DFT results

crystal; symmetry; system; method; result
Al2SnO5; Cm; temperature: 300, grain: 1; r2SCAN; phonon thermal conductivity along the c axis at 300 K from r2SCAN Boltzmann transport calculations 18.56 W m⁻¹ K⁻¹
Rb₆NaYZr₂As₆; No. 72; -; r2SCAN; atomic volume 35.8 Å^3/atom
Ag₂MgGeS₄; No. 82; -; HSE06; theoretical smallest direct gap 2.43 eV
MgAl₂Zr₆N₉; No. 160; -; r2SCAN; atomic volume 11.8 Å^3/atom